Simulation summary

## Ir2Ag5 (C2/m, #12)
vdW-DF3-opt2 results
formation energy: 0.33 eV/atom

## Li2ZnSnSe2Te2 (C2)
LDA results
formation energy: -0.64 eV/atom

## K3Au3H4F2 (Cm)
PBEsol results
formation energy: -0.76 eV/atom

## Ge7S5SeTe (R3m, #160)
mBEEF results
remark: doubtful: it includes the strain energy of another functional's geometry
formation energy: -0.07 eV/atom

## Hf3ZrRu4Sb4 (P-43m, #215)
r²SCAN+SOC results
formation energy: -0.62 eV/atom

## RbPtH2 (Cmcm, #63)
r2SCAN results
formation energy: -0.35 eV/atom

## VTlF3 (Pm-3m, #221)
AM05 results
formation energy: -2.04 eV/atom

## RhTeS2 (C2/m, #12)
HSE06 results
formation energy: -0.39 eV/atom

## Nb2N (P6_3/mmc, #194)
r2SCAN results
formation energy: -0.76 eV/atom
observed: Nb2N (phase not stated): formation enthalpy = -248.6 kJ/mol (298 K)

## Ti6SnPb (Amm2, #38)
BEEF-vdW results
formation energy: -0.15 eV/atom

## Mg2HgZnS4 (P3m1)
PBEsol results
formation energy: -0.95 eV/atom

## K2AgSb (Cmcm, #63)
PBEsol results
formation energy: -0.38 eV/atom